Computed values

Calculations on tetragonal LaSe4V (space group I41/a, no. 88) with PBEsol (remark: without LO-TO splitting) yield a highest-frequency Γ mode without LO–TO splitting of 359 cm^-1.
Calculations on CdGeAs2 (space group Ama2) with r2SCAN yield a reflectivity at 589 nm of 32.80 %, a n at 589 nm of 3.336, an extinction coefficient at 589 nm of 1.028, a n at 193 nm of 1.397 and an extinction coefficient at 193 nm of 2.328. Experiment gives CdGeAs2 (chalcopyrite, I-42d) a refractive index of 3.6 (mid-infrared).
With SevenNet-0 (machine-learned potential), we obtain for orthorhombic CdMg2O4Zn (space group Cmmm, no. 65) an enthalpy of formation of -1.9 eV per atom.
Calculations on tetragonal Be4S2Se3Zn (space group I-4m2, no. 119) with HSE06 yield a computed smallest direct gap of 3.818 eV.
With r2SCAN, we obtain for tetragonal Al2CuNi5 (space group I4/mmm, no. 139) an enthalpy of formation of -0.4 eV per atom.
With WC, we obtain for tetragonal BaO6Sc2Sr2 (space group I4/mmm, no. 139) (remark: doubtful: it includes the strain energy of another functional's geometry) an enthalpy of formation of -3.3 eV per atom.
With r2SCAN, we obtain for monoclinic CoIr2Si4 (space group C2/m, no. 12) a computed band-gap energy of 0.0 eV.
Calculations on tetragonal IrTi with HSE06 yield an average DOS within approximately ±0.2 eV of the Fermi level of 0.581 states/eV per atom and a mean Fermi velocity ⟨v_F⟩ of 5.794 10⁵ m/s.
Calculations on rhombohedral BrCN (space group R3m, no. 160) (in the unit cell of CIN) with HISS+SOC yield a computed smallest direct gap of 7.496 eV.
With CHGNet 0.3.0 (machine-learned potential), we obtain for tetragonal FeGaO4 (space group I41md, no. 109) (remark: without LO-TO splitting) a highest-frequency Γ mode without LO–TO splitting of 618 cm^-1.
With MACE-MPA-0 (machine-learned potential), we obtain for trigonal CN5Nb3Ti3 (space group P3m1, no. 156) an elastic constant C44 of 169.2 GPa, a ν_H of 0.301, a v_L (polycrystal) of 8.315 km s⁻¹, an aggregate shear-wave velocity V_S of 4.440 km s⁻¹ and a Θ_D (elastic) of 677.3 K.
With PBEsol, we obtain for orthorhombic Co2ErZr (space group Amm2, no. 38) an atomic volume of 17 Å³ per atom.